Simulation summary

Q: What does RPBE give for Pt at the Σ11 (113)[1-10] symmetric tilt grain boundary of fcc Ir (1 solute atom per 0.86 nm²) (remark: the same calculation in r2SCAN missed its lab check)?
A: The impurity segregation energy from substitutional solution in bulk iridium, energetically most favourable site (negative if bound) is -0.17 eV.